Calculated properties

- orthorhombic Al3PSbAs [Pmm2], 1/1 SL: DFT (LDA) (remark: doubtful: it includes the strain energy of another functional's geometry) E_form -0.40 eV per atom